{"compound": "In0.75Al0.25As/In0.3125Ga0.6875Sb on AlAs0.25Sb0.75(001)", "method": "HSE06 + spin-orbit coupling", "electron barrier from the first layer into the second [eV]": 0.524, "hole barrier from the first layer into the second [eV]": -0.897, "computed first layer's gap [eV]": 0.756, "computed second layer's gap [eV]": 0.383}
{"compound": "Ga0.5In0.5As/Al0.6875Ga0.3125As0.5625Sb0.4375 heterojunction, pseudomorphic on InP(001)", "method": "HSE06 + spin-orbit coupling", "electron barrier from the first layer into the second [eV]": 0.928, "hole barrier from the first layer into the second [eV]": -0.0535, "computed first layer's gap [eV]": 0.652, "computed second layer's gap [eV]": 1.53}
{"compound": "Ga0.8125In0.1875Sb/AlSb0.875As0.125 heterojunction, pseudomorphic on GaSb(001)", "method": "HSE06 + spin-orbit coupling", "electron barrier from the first layer into the second [eV]": 0.509, "hole barrier from the first layer into the second [eV]": 0.574, "computed first layer's gap [eV]": 0.425, "computed second layer's gap [eV]": 1.51}
{"compound": "CdSe/Cd0.5625Mg0.4375S0.6875Se0.3125 heterojunction, pseudomorphic on Zn0.125Cd0.875Se(001)", "method": "HSE06 + spin-orbit coupling", "electron barrier from the first layer into the second [eV]": 0.599, "hole barrier from the first layer into the second [eV]": 0.530, "computed first layer's gap [eV]": 1.37, "computed second layer's gap [eV]": 2.50}
{"compound": "In0.3125Ga0.6875As0.5625Sb0.4375/AlAs0.9375Sb0.0625 on In0.25Al0.75As(001)", "method": "HSE06 + spin-orbit coupling", "electron barrier from the first layer into the second [eV]": 0.230, "hole barrier from the first layer into the second [eV]": 1.05, "computed first layer's gap [eV]": 0.466, "computed second layer's gap [eV]": 1.75}
{"compound": "Ga0.875In0.125As/In0.1875Al0.5Ga0.3125As heterojunction, pseudomorphic on Ga0.875In0.125As(001)", "method": "HSE06 + spin-orbit coupling", "electron barrier from the first layer into the second [eV]": 0.421, "hole barrier from the first layer into the second [eV]": 0.267, "computed first layer's gap [eV]": 1.05, "computed second layer's gap [eV]": 1.74}
{"compound": "GaAs/AlP heterojunction, pseudomorphic on GaAs(001)", "method": "HSE06 + spin-orbit coupling", "electron barrier from the first layer into the second [eV]": -0.337, "hole barrier from the first layer into the second [eV]": 0.919, "computed first layer's gap [eV]": 1.30, "computed second layer's gap [eV]": 1.89}
{"compound": "Al0.125Ga0.875As/In0.125Ga0.875As0.6875Sb0.3125 on GaAs(001)", "method": "HSE06 + spin-orbit coupling", "electron barrier from the first layer into the second [eV]": -0.101, "hole barrier from the first layer into the second [eV]": -0.593, "computed first layer's gap [eV]": 1.44, "computed second layer's gap [eV]": 0.745}
{"compound": "In0.5Ga0.5As0.9375Sb0.0625/Al0.5Ga0.5As0.25Sb0.75 heterojunction, pseudomorphic on InP(001)", "method": "HSE06 + spin-orbit coupling", "electron barrier from the first layer into the second [eV]": 0.960, "hole barrier from the first layer into the second [eV]": -0.337, "computed first layer's gap [eV]": 0.562, "computed second layer's gap [eV]": 1.19}
{"compound": "Ga0.125In0.875As/Al0.5In0.5As heterojunction, pseudomorphic on InAs(001)", "method": "HSE06 + spin-orbit coupling", "electron barrier from the first layer into the second [eV]": 0.625, "hole barrier from the first layer into the second [eV]": 0.146, "computed first layer's gap [eV]": 0.256, "computed second layer's gap [eV]": 1.03}
{"compound": "Ga0.625In0.375As/In0.6875Al0.3125As0.0625P0.9375 heterojunction, pseudomorphic on Ga0.625In0.375As(001)", "method": "HSE06 + spin-orbit coupling", "electron barrier from the first layer into the second [eV]": 0.650, "hole barrier from the first layer into the second [eV]": 0.525, "computed first layer's gap [eV]": 0.743, "computed second layer's gap [eV]": 1.92}
{"compound": "GaSb0.4375As0.5625/InP heterojunction, pseudomorphic on In0.0625Ga0.9375As(001)", "method": "HSE06 + spin-orbit coupling", "electron barrier from the first layer into the second [eV]": -0.286, "hole barrier from the first layer into the second [eV]": 0.856, "computed first layer's gap [eV]": 0.855, "computed second layer's gap [eV]": 1.42}
{"compound": "GaSb0.6875P0.3125/Al0.9375In0.0625P heterojunction, pseudomorphic on In0.082Ga0.918As(001)", "method": "HSE06 + spin-orbit coupling", "electron barrier from the first layer into the second [eV]": -0.510, "hole barrier from the first layer into the second [eV]": 1.54, "computed first layer's gap [eV]": 0.817, "computed second layer's gap [eV]": 1.85}
{"compound": "CdSe/ZnTe0.8125Se0.1875 heterojunction, pseudomorphic on ZnTe(001)", "method": "HSE06 + spin-orbit coupling", "electron barrier from the first layer into the second [eV]": 1.11, "hole barrier from the first layer into the second [eV]": -0.715, "computed first layer's gap [eV]": 1.38, "computed second layer's gap [eV]": 1.78}
{"compound": "Ge/GaAs heterojunction, pseudomorphic on Ge(110)", "method": "HSE06 + spin-orbit coupling", "remark": "this method failed a lab check: barrier for electrons", "electron barrier from the first layer into the second [eV]": 0.00791, "experiment": "the interface of Ge with GaAs: conduction band offset 0.27 eV (in size)"}
{"compound": "Mg0.0625Zn0.9375Se/Cd0.5625Zn0.4375S heterojunction, pseudomorphic on GaAs(001)", "method": "HSE06 + spin-orbit coupling", "electron barrier from the first layer into the second [eV]": -0.455, "hole barrier from the first layer into the second [eV]": 0.594, "computed first layer's gap [eV]": 2.37, "computed second layer's gap [eV]": 2.51}